{"compound": "the gas-phase dissociative ionization e⁻ + Te(NMe2) → Te⁺ + NMe2 + 2 e⁻", "method": "CCSD(T)//ωB97X-D3(BJ)", "remark": "not checked against measurements", "thermochemical threshold Eth(0 K) [eV]": 10.71}
{"compound": "first transition state in the aqueous cleavage of the Si-O bond of Si(OH)3-OC2H5 (a cluster model of deposited SiO2) by HF2⁻", "system": "3 further explicit waters, etchant at 1 mol/L, associative path; at this point: Si-F forms and H transfer", "method": "B3LYP-D4/C-PCM", "Si(central)–O(leaving) bond length [Å]": 1.678, "magnitude of the imaginary wavenumber [cm^-1]": 137, "interatomic distance r(Si-F) for the developing bond [Å]": 2.136, "attack angle relative to the bond to the leaving group [degrees]": 178}